Calculated properties

| Crystal | Space group | Method | Remark | Formation energy referenced to the R3 phases of In2PbI6 and In2PbCl6 [meV atom⁻¹] |
|---|---|---|---|---|
| PbIn2ICl5 | P1 | DFT-HSE06 | doubtful: it includes the strain energy of another functional's geometry | 15.63 |